Within r2SCAN+rVV10, a short-circuited Pt(111)/Hf0.5Zr0.5O2(111)/Pt(111) capacitor with the film in the ferroelectric Pca2_1 phase (6 cation planes thick, ordered alloy, fcc Pt strained to fit the film, abrupt single-domain model, polarization counted from cubic fluorite, with 1/2 H added for each outermost cation at its top interface, polarized away from the top interface, planes counted from the interface that the polarization points away from) (remark: not checked against measurements) is found to have a mean cation Bader charge in cation plane 1 of 2.63 e, a mean cation Bader charge in cation plane 2 of 2.67 e, a mean cation Bader charge in cation plane 3 of 2.67 e, a mean cation Bader charge in cation plane 4 of 2.67 e, a mean cation Bader charge in cation plane 5 of 2.67 e and a mean cation Bader charge in cation plane 6 of 2.57 e.